near-interfacial V_O defect with one F atom added, a-HfO2 on a-In2O3, 0.6 Å into the amorphous In2O3 from interface 1 by HISS (remark: one site in one model; shallow levels aren't counted) -> equilibrium charge state over the entire bandgap of amorphous In2O3 1 e
gas-phase dissociative electron attachment e⁻ + IrCp(C4H6) → Ir(C4H6) + Cp⁻, ligand: butadiene by r2SCAN-D4//ωB97X-D3(BJ) (remark: not checked against measurements) -> thermodynamic threshold energy at 0 K 3.53 eV
WC (space group P-6m2, No. 187), free-standing 0.99 nm thick (0001) film, 7 atomic layers, both faces W-terminated, 300 K, current along [11-20] by RPBE on rescaled r2SCAN geometries (remark: not checked against measurements) -> ballistic conductance per unit width for a Fermi level shift of -0.2 eV 6.92 G₀/nm, ballistic conductance per unit width for a Fermi level shift of -0.1 eV 6.72 G₀/nm, ballistic conductance per unit width for a Fermi level shift of +0.1 eV 5.69 G₀/nm, ballistic conductance per unit width for a Fermi level shift of +0.2 eV 5.00 G₀/nm
one Co atom on free-standing pristine graphene, at 4% biaxial tension by r2SCAN+rVV10 (remark: this method missed its lab check) -> binding energy at the global-minimum site with respect to the free atom, positive if bound 1.16 eV, penetration transition-state energy vs. free atom 3.26 eV, energy at the most stable site relative to bulk Co 3.74 eV, ETS for penetration vs. bulk Co 8.16 eV
P21/c-phase HfO2 with 6.25% of cation sites La, 3.12% of cation sites Ce and 1.56% of O sites vacant to compensate charge, stress-free, one quasi-random Hf29La2CeO63 cell by PBEsol -> mean static dielectric constant at fixed strain 19.9, smallest principal component of the clamped static dielectric tensor 16.8, median principal value of the static relative permittivity tensor, constant strain 20.7, highest principal component of the static clamped-strain permittivity 22.1
the reaction MoH(CO)3* → MoH(CO)2* + CO* on Mo(110) by rev-vdW-DF2 (remark: this method missed its lab check) -> energy barrier for the surface reaction from the adsorbed initial state 0.19 eV
α-cristobalite SiO2(101) with 4.9 single silanols per nm², reaction O-SiMe3* + SiH(NMe2)3 → O-SiH(NMe2)2* + SiMe3(NMe2) (inhibitor's displacement; following O-H* + SiMe3(NMe2) → O-SiMe3* + HNMe2; the grafted Si is bonded to one O of the surface), 1.63 nm² cell by ωB97M-V//r2SCAN+rVV10 (remark: not checked against measurements; a higher saddle may lie on the way) -> activation barrier from the adsorbed state 2.40 eV, transition state energy with respect to the isolated reactants 1.32 eV, reverse activation energy from the adsorbed products 1.90 eV, energetic span δE, max(Ej − Ei) with state j after state i, desorption included 2.40 eV
amorphous Al2O3 surface with an OH density of 7.2 nm⁻², reaction O-H* + Ru(tmm)(CO)3 → O-Ru(CO)3(tmm·H)* (Ru(tmm)(CO)3 = tricarbonyl(trimethylenemethane)ruthenium) at a full inhibitor layer of acetylacetone (enol) (bound by Hacac + OH* → C5H7O2* + H2O; 3.6 per nm²), less one molecule per cell,, 1.11 nm² cell, gas at 10 Pa by transition-state theory on HSE06-D3(BJ)//r2SCAN+rVV10 (remark: not checked against measurements; an unconfirmed saddle; one patch of a glass that a learned potential made; the product can fall back, so it assumes a further step that takes 1 s; the slab has a lower form; with estimated vibrations) -> log10 of the site-normalised net rate (s⁻¹) at 150 °C, parallel reactions not considered -21.4, log10 of the site-normalised net rate (s⁻¹) at 250 °C, parallel reactions not considered -20.0, log10 of the site-normalised net rate (s⁻¹) at 350 °C, parallel reactions not considered -19.1